Hf3Au2CuAl3 in P31m, neutral antisite Au on the Al sublattice, relative to the pure elements, supercell of 27 atoms / PBEsol / formation energy -0.23 eV
Y3AgGa12 in P4/mmm / SCAN+rVV10 / density of states within about 0.4 eV of the Fermi level 0.319 states/eV per atom
LaPd2Sn2 in C2/m, (010) surface, 13.6 Å film / r2SCAN+SOC / work function 3.95 eV
Sc2SiSe in R-3m, (11-20) surface, 5.7 Å slab / LDA / theoretical band gap 0.00 eV
Sc3Rh2PdGa3 in P-62m, (10-10) surface, 6.2 Å slab / vdW-DF2 (remark: doubtful) / density of states within about 0.2 eV of the Fermi level 0.737 states/eV per atom
TaTi2SnS8 in C2/m, neutral S monovacancy (site 2 of 4), relative to the pure elements, supercell of 24 atoms / r2SCAN+D3(BJ) / formation energy 2.99 eV
ordered Cd0.875Hg0.125S0.875Se0.125 in R3m, neutral Cd monovacancy (site 7 of 7), relative to the pure elements, supercell of 48 atoms / MACE-MPA-0 (machine-learned potential) / formation energy 3.01 eV
Sr2ZnO3 in C2/c, (001) surface, 17.7 Å slab / HSE06 / surface energy 0.98 J/m2
tetragonal perovskite PbTiO3, C replacing O (1-fold site), 1 in every 18 substituted / OFR2 / net spin moment of the cell 2 μB / largest spin moment on one atom 0.695 μB
Al11InSb12 in Cm / SOGGA / density of states within about 0.4 eV of the Fermi level 0.316 states/eV per atom
ZnGa4Al5 in P2/m, (110) surface, 6.1 Å slab / LDA (remark: doubtful: it includes the strain energy of another functional's geometry) / surface energy 0.84 J/m2
V2W in P-3m1, (10-10) surface, 3.7 Å slab / HSEsol (remark: doubtful: it includes the strain energy of another functional's geometry) / surface energy 3.13 J/m2
PrSF in P4/nmm / HSEsol / magnetic moment 0.67 μB/atom
ULa2O6 in P-3m1, (11-20) surface, 7.8 Å film / r2SCAN+rVV10 / surface energy 1.19 J/m2
Ni3AuZn2 in P4/mmm / AM05 / theoretical band gap 0.00 eV
FePd2Au in P4/mmm, Ru substituting for Fe, 1 in 8 / r2SCAN / density of states within about 0.4 eV of the Fermi level 0.610 states/eV per atom / spin polarisation near the Fermi level -43.04 % / net spin moment of the cell 28.42 μB / largest spin moment on one atom 3.397 μB
Pt2Se3Te in P2/m, sheet, 2 layers / LDA / work function 5.13 eV
Sb3Te2S in P-3m1 / HSE06+D3(BJ) / theoretical gap between filled and empty levels 0.020 eV
ordered Sc0.8Al0.2N in I4/m, Sn replacing Sc, 1 in every 12 substituted / LDA (remark: doubtful: it includes the strain energy of another functional's geometry) / substitution energy 5.26 eV
CoPSe in Pbca / GW (G₀W₀@PBEsol) / theoretical band gap 1.19 eV
CaCuBi in P31m, neutral antisite Bi on the Ca sublattice, supercell of 27 atoms / HSE06 / theoretical gap between filled and empty levels 0.000 eV
ordered CuIn0.5Al0.5O2 in Imm2, Ge replacing Al, 1 in every 4 substituted / r2SCAN+rVV10 / substitution energy 5.28 eV
AgCuAl2 in P3m1, Ga replacing Al (next to 3 Ag and 9 Al), 1 in every 18 substituted / PBEsol / substitution energy 0.09 eV
MgTaRuIr in F-43m, Al replacing Mg, 1 in every 8 substituted / r2SCAN+D3(BJ)+SOC (remark: doubtful) / substitution energy -0.71 eV